Simulation summary

formula & system & method & remark & Rh 3d5/2 binding energy (referenced to the Fermi level, calibrated to one measured line) [eV] & XPS chemical shift of Rh 3d5/2 from the substrate component [eV] & initial-state contribution to the Rh 3d5/2 core-level shift relative to the substrate peak [eV] & final-state relaxation term in BE(Rh 3d5/2) − BE(substrate Rh 3d5/2) [eV] \\
\hline
Rh(111) (clean surface) & surface Rh atom (bonded to H and 9 Rh; level with the adsorbate-free surface's top heavy atom; one of 2 alike) beside reacted SiHCl3 (split into Cl2Si (on Rh), H (on Rh) and Cl (on Rh)), adsorption density 1.01 nm⁻² & r2SCAN ΔSCF on r2SCAN+rVV10 geometries & its lab check passed, but had no case like this; other products may be lower & 306.72 & -0.50 & -0.55 & 0.05 \\